Formula  Symmetry  Method  Result
Cu4AuAl  C2/m  DFT-r2SCAN  ⟨q_Bader⟩(Cu) -0.13 e; ⟨q_Bader⟩(Au) -1.05 e; ⟨q_Bader⟩(Al) 1.58 e
La3Al3Si2  Cmcm  DFT-r2SCAN  ⟨q_Bader⟩(La) 1.31 e; ⟨q_Bader⟩(Si) -2.30 e
La4AgGa2  R-3m  DFT-r2SCAN  ⟨q_Bader⟩(La) 1.14 e; ⟨q_Bader⟩(Ag) -1.03 e; ⟨q_Bader⟩(Ga) -1.76 e
Sr3Ce2ZrN6  C2/m  DFT-r2SCAN  ⟨q_Bader⟩(Sr) 1.42 e; ⟨q_Bader⟩(Ce) 1.99 e; ⟨q_Bader⟩(Zr) 2.30 e; ⟨q_Bader⟩(N) -1.76 e
Sr2Rh3Sn4  Fmmm  DFT-r2SCAN  ⟨q_Bader⟩(Sr) 1.36 e; ⟨q_Bader⟩(Rh) -0.84 e; ⟨q_Bader⟩(Sn) -0.05 e
K3Ac3US8  R-3m  r2SCAN+rVV10  ⟨q_Bader⟩(K) 0.82 e; ⟨q_Bader⟩(Ac) 2.07 e; ⟨q_Bader⟩(U) 2.14 e; ⟨q_Bader⟩(S) -1.35 e
CsTl3U2Te6  C2/m  r2SCAN+rVV10  ⟨q_Bader⟩(Cs) 0.74 e; ⟨q_Bader⟩(Tl) 0.47 e; ⟨q_Bader⟩(U) 1.75 e; ⟨q_Bader⟩(Te) -0.94 e
IrPd3Ge4  Pm  DFT-r2SCAN  ⟨q_Bader⟩(Ir) -0.72 e; ⟨q_Bader⟩(Pd) -0.34 e; ⟨q_Bader⟩(Ge) 0.43 e
Sr2LaF7  R3m  DFT-r2SCAN  ⟨q_Bader⟩(Sr) 1.72 e; ⟨q_Bader⟩(La) 2.41 e; ⟨q_Bader⟩(F) -0.84 e
Ag3MnF8  C222  r2SCAN+U  ⟨q_Bader⟩(Ag) 0.99 e; ⟨q_Bader⟩(Mn) 2.25 e; ⟨q_Bader⟩(F) -0.65 e
TiTa2Nb3  C2/m  DFT-r2SCAN  ⟨q_Bader⟩(Ti) 1.00 e; ⟨q_Bader⟩(Ta) -0.39 e; ⟨q_Bader⟩(Nb) -0.08 e
RbCdSb  P63/mmc  r2SCAN+rVV10  ⟨q_Bader⟩(Rb) 0.75 e; ⟨q_Bader⟩(Cd) 0.16 e; ⟨q_Bader⟩(Sb) -0.92 e
Cs2RbPu3F12  R-3m  r2SCAN+U  ⟨q_Bader⟩(Cs) 0.94 e; ⟨q_Bader⟩(Rb) 0.92 e; ⟨q_Bader⟩(Pu) 2.29 e; ⟨q_Bader⟩(F) -0.81 e
Ba3ScPu2O9  P3m1  r2SCAN+U  ⟨q_Bader⟩(Ba) 1.59 e; ⟨q_Bader⟩(Sc) 2.10 e; ⟨q_Bader⟩(Pu) 2.47 e; ⟨q_Bader⟩(O) -1.31 e
C24H24N6O8S2Zn  P-1  r2SCAN+rVV10  ⟨q_Bader⟩(N) -0.75 e; ⟨q_Bader⟩(H) 0.24 e; ⟨q_Bader⟩(Zn) 1.40 e; ⟨q_Bader⟩(C) 0.06 e; ⟨q_Bader⟩(O) -1.37 e; ⟨q_Bader⟩(S) 3.37 e
K2Sb4S7  C2/c  r2SCAN+rVV10  ⟨q_Bader⟩(K) 0.83 e; ⟨q_Bader⟩(Sb) 1.22 e; ⟨q_Bader⟩(S) -0.93 e
CoC2O4·4H2O  P-1  r2SCAN+U+rVV10  ⟨q_Bader⟩(Co) 1.47 e; ⟨q_Bader⟩(H) 0.63 e; ⟨q_Bader⟩(C) 1.76 e; ⟨q_Bader⟩(O) -1.26 e
C18H10S2  P21/c  r2SCAN+rVV10  ⟨q_Bader⟩(C) -0.05 e; ⟨q_Bader⟩(H) 0.06 e; ⟨q_Bader⟩(S) 0.19 e
SrCaZnAl  F-43m  DFT-r2SCAN  ⟨q_Bader⟩(Sr) 1.23 e; ⟨q_Bader⟩(Ca) 1.31 e; ⟨q_Bader⟩(Zn) -1.02 e; ⟨q_Bader⟩(Al) -1.51 e
C18H14O2S2  P-1  r2SCAN+rVV10  ⟨q_Bader⟩(C) 0.05 e; ⟨q_Bader⟩(H) 0.07 e; ⟨q_Bader⟩(O) -1.19 e; ⟨q_Bader⟩(S) 0.22 e
Y3FeC3  Cmcm  DFT-r2SCAN  ⟨q_Bader⟩(Y) 1.71 e; ⟨q_Bader⟩(Fe) 0.29 e; ⟨q_Bader⟩(C) -1.81 e
RbScGeCl6  P312  r2SCAN+rVV10  ⟨q_Bader⟩(Rb) 0.89 e; ⟨q_Bader⟩(Sc) 2.01 e; ⟨q_Bader⟩(Ge) 1.21 e; ⟨q_Bader⟩(Cl) -0.69 e
MgGa12Al7  R-3  DFT-r2SCAN  ⟨q_Bader⟩(Mg) 1.59 e; ⟨q_Bader⟩(Ga) -0.44 e; ⟨q_Bader⟩(Al) 0.52 e
MgP2  P43212  DFT-r2SCAN  ⟨q_Bader⟩(Mg) 1.61 e; ⟨q_Bader⟩(P) -0.80 e
Tl2Zr(BO3)2  R-3m  r2SCAN+rVV10  ⟨q_Bader⟩(Tl) 0.78 e; ⟨q_Bader⟩(Zr) 2.76 e; ⟨q_Bader⟩(B) 2.42 e; ⟨q_Bader⟩(O) -1.53 e
Sc3Pd2Ag  P4/mmm  DFT-r2SCAN  ⟨q_Bader⟩(Sc) 1.58 e; ⟨q_Bader⟩(Pd) -1.68 e; ⟨q_Bader⟩(Ag) -1.38 e
Na2Sc2TiS6  C2/m  DFT-r2SCAN  ⟨q_Bader⟩(Na) 0.87 e; ⟨q_Bader⟩(Sc) 1.87 e; ⟨q_Bader⟩(Ti) 1.92 e; ⟨q_Bader⟩(S) -1.23 e
Nb8Ni2PdSb4  I-42m  DFT-r2SCAN  ⟨q_Bader⟩(Nb) 0.75 e; ⟨q_Bader⟩(Ni) -1.03 e; ⟨q_Bader⟩(Pd) -0.53 e; ⟨q_Bader⟩(Sb) -0.85 e
antiperovskite Lu3InN  -  DFT-r2SCAN  ⟨q_Bader⟩(Lu) 1.42 e; ⟨q_Bader⟩(In) -2.21 e; ⟨q_Bader⟩(N) -2.06 e
LaYIr2Ge4  Immm  DFT-r2SCAN  ⟨q_Bader⟩(La) 1.60 e; ⟨q_Bader⟩(Y) 1.71 e; ⟨q_Bader⟩(Ir) -1.32 e; ⟨q_Bader⟩(Ge) -0.17 e
GdHSe  P-6m2  DFT-r2SCAN  ⟨q_Bader⟩(Gd) 1.82 e; ⟨q_Bader⟩(H) -0.61 e; ⟨q_Bader⟩(Se) -1.21 e
InAlSnF6  Cm  r2SCAN+rVV10  ⟨q_Bader⟩(In) 0.96 e; ⟨q_Bader⟩(Al) 2.63 e; ⟨q_Bader⟩(Sn) 1.61 e; ⟨q_Bader⟩(F) -0.87 e